Computed values

Within DFT-r2SCAN, Cu4 Ge4 La1 Y2 (Immm, #71) is found to have an interband imaginary permittivity ε″ at 3 eV of 18 and an interband imaginary permittivity ε″ at 5 eV of 10.
Within DFT-r2SCAN, Al2 Y3 (I4/mcm, #140) is found to have a dNN(Al–Al) of 2.76 Å and a shortest Y–Al distance of 2.97 Å.
Within r2SCAN+U, Cs1 F6 Fe1 Ga1 (Imma, #74) is found to have an n-type DOS effective mass of 0.52 m₀, an electron effective density of states (Nc) at 300 K of 9.4e+18 cm⁻³, a ΔE to next CB (same spin) of 0.75 eV, a valence band DOS mass of 40 m₀, a 300 K effective density of valence-band states NV of 6.2e+21 cm⁻³ and a splitting between the top valence band and the next same-spin band of 1.96 eV.
Within DFT-r2SCAN, K3LiSiO4 (P21/c) is found to have a Pugh's ratio B/G of 2.04, a longitudinal wave speed cL of 5.05 km s⁻¹, a transverse elastic wave velocity vt of 2.75 km s⁻¹, a mean sound velocity vm of 3.07 km s⁻¹, a TD of 368 K and a minimum lattice thermal conductivity of 0.96 W m-1 K-1.
YMg2Co (P-1) was studied in DFT-r2SCAN, where its Y 4d contribution to N(EF) in states per eV per Y atom equals 0.78 and its Co 3d contribution to N(EF) in states per eV per Co atom equals 0.79.
Within DFT-r2SCAN, NbNiZn2 (P4/mmm) is found to have an interband imaginary permittivity ε″ at 3 eV of 16 and an interband imaginary permittivity ε″ at 5 eV of 8.5.
Within DFT-r2SCAN, Au5 Sn2 Sr2 (C2/m, #12) is found to have an interband imaginary permittivity ε″ at 0.5 eV of 61, an interband imaginary permittivity ε″ at 0.75 eV of 45, an interband imaginary permittivity ε″ at 1 eV of 37, an interband imaginary permittivity ε″ at 1.25 eV of 31, an interband imaginary permittivity ε″ at 1.5 eV of 23 and an interband imaginary permittivity ε″ at 2 eV of 16.
Al6 B4 Cu2 O17 (Cm, #8) was studied in DFT-r2SCAN, where its convex hull distance ΔE_hull equals 15 meV/atom, its cohesion energy equals 6.24 eV per atom and its calculated density equals 3.16 g/cc.
Within DFT-r2SCAN, As2 Cu1 Zr1 (P4/nmm, #129) is found to have a worst-axis ρ0λ of 41.6 ×10⁻¹⁶ Ω m².
Within r2SCAN + spin-orbit coupling, Ce1 Cl8 Li2 Sn1 (P-1, #2) is found to have a spin-orbit-induced spin splitting in the valence band of 0.00 meV, a VB spin-splitting coefficient α of 0.00 eV Å, an energy separation of the spin-split conduction bands of 0.00 meV and a conduction-band spin-splitting coefficient α of 0.00 eV Å.
O6 Pu1 Rb1 U1 (C2/m, #12) was studied in DFT-HSE06, where its computed smallest direct band-gap energy Eg,dir equals 2.58 eV.
Br4 Ca1 In1 Na1 (Imma, #74) was studied in DFT-HSE06, where its computed smallest direct band-gap energy Eg,dir equals 4.04 eV and its computed E_gap with SO coupling equals 3.81 eV.
Within DFT-r2SCAN, La1 Ru3 Si7 (R-3c, #167) is found to have an average volume per atom of 15.5 Å3/atom.
Fe7Ir (I4/mmm) was studied in DFT-r2SCAN, where its interband imaginary permittivity ε″ at 0.5 eV equals 89, its interband imaginary permittivity ε″ at 0.75 eV equals 59, its interband imaginary permittivity ε″ at 1 eV equals 41, its interband imaginary permittivity ε″ at 1.25 eV equals 32, its interband imaginary permittivity ε″ at 1.5 eV equals 27 and its interband imaginary permittivity ε″ at 2 eV equals 21.
Within r2SCAN+rVV10, CICl2F3 (Cmce) is found to have a convex hull distance ΔE_hull of 149 meV/atom, a cohesion energy of 3.14 eV per atom, a calculated density of 3.11 g/cc and a formation energy E_f calculated with spin–orbit coupling (SOC) of -1.078 eV per atom.
Within DFT-r2SCAN, O8 Te3 Ti1 (Ia-3, #206) is found to have an avg. Bader vol. (Ti) of 6.8 Å3, an avg. Bader vol. (Te) of 17.2 Å3 and an avg. Bader vol. (O) of 13.8 Å3.